First-principles data

formula; symmetry; system; method; result
rhombohedral CsGeBr₃; -; +2% biaxial strain in the (0001) plane; GW (G0W0@PBE); calculated smallest direct gap 2.834 eV
MoGa; P2₁3; on the lattice of MoSi; r2SCAN; electronic density of states near the Fermi level (within about 0.2 eV) 0.613 states/eV per atom